Within HSE, a film, in (010) orientation, of Y2ScRh3 (around 14 Å thick, {110} surface in the parent cubic setting, substitutional Pt on the outermost Rh sites) is found to have a work function of 3.37 eV.

Zr2TeSe3 (space group Cm, monoclinic) was studied in vdW-DF3-opt2, where its formation energy from the elements equals -1.14 eV/atom.

Within MS0, Ni10Sn3 (space group P6_3/m, hexagonal) (remark: doubtful: it includes the strain energy of another functional's geometry) is found to have a formation energy from the elements of -0.10 eV/atom.

Sn2PtSe6 (space group P-31m, trigonal) was studied in LDA (remark: doubtful: it relaxed to a cell whose proportions differ from the given one's by over 8%), where its volume equals 23.3 Å^3/atom.

A film, in (100) orientation, of Pt2Pd2Sn (~9 Å slab cut parallel to {100} of the tetragonal parent structure, with Ni occupying the outermost Pd sites) was studied in vdW-DF-C09, where its work function equals 4.67 eV.

Within PET-OMat-S (machine-learned potential), In_Al⁰ (site 3 of 5) in InAl5P3As3 (space group P3m1, trigonal) (pure-element reservoirs, 36-atom supercell) is found to have a formation energy of 0.96 eV.

Within HSE, dicalcium manganate (010) (space group Pbam, orthorhombic) (4.6 Å thick film) is found to have a magnetization M of 0.43 Bohr magnetons per atom.

Within HISS, HgZn2Se2Te (11-20) (space group P3m1, trigonal) (4.2 Å thick film) is found to have an EA of 3.35 eV.

An isolated sheet of CaO4Cl2 (space group Ccce, orthorhombic) (2L) was studied in PET-MAD-S 1.6+D3(BJ) (machine-learned potential), where its energy of cleavage equals 0.40 J/m2.

SnCdBr2I2 (space group C2/m, monoclinic) was studied in r2SCAN+rVV10, where its volume equals 35.1 Å^3/atom.

Within r2SCAN+rVV10, P_Sn in stannite-type CZTS (1-in-4 replacement) is found to have a substitutional energy of 1.95 eV.

Within LDA, As_Te (site 1 of 2) in CdZn3S2Te2 (space group P3m1, trigonal) (1-in-8 replacement) (remark: doubtful: the moment doesn't fit the electron count, so bands are partly filled on this k-mesh) is found to have a total spin moment ms of the cell of 0.527 μB and a largest local spin magnetic moment μ_spin of 0.130 μB.